Task: estimate the r²SCAN+rVV10 result for Mn2Ba2Sb2O (P6_3/mmc).
Answer: maximum spin polarization of the current over all directions 0.0 %, maximum altermagnetic splitting ΔE_max 0.00 eV, mean altermagnetic band splitting 0.000 eV and energy of the lowest non-altermagnetic order relative to the lowest altermagnetic order -40.7 meV per magnetic atom